Computed values

formula, case, theory, remark, armchair component of the metal polar displacement at path length s = 0.15 Å [angstrom], armchair component of the metal polar displacement at path length s = 0.33 Å [angstrom], armchair component of the metal polar displacement at path length s = 0.51 Å [angstrom], armchair component of the metal polar displacement at path length s = 0.73 Å [angstrom], armchair component of the metal polar displacement at path length s = 0.89 Å [angstrom]
an SnS-type monolayer of SnSe, "at +4% strain along the armchair axis with the other axis held, uniform polarization reversal at fixed lattice, s is the path length over all atoms", r2SCAN+rVV10, not checked against measurements, 0.39, 0.27, 0.14, 0.03, 0.00